DFT results

* Pb₂AsI [Amm2], under 2 GPa: WC (remark: doubtful: the gap is so narrow that the bands may be crossed or inverted) theoretical Eg (direct) 0.306 eV
* ScYAlN3 [P3m1]: PET-MAD-S 1.6 (machine-learned potential) lowest optical phonon frequency at Γ (imaginary shown as negative) 151.3 1/cm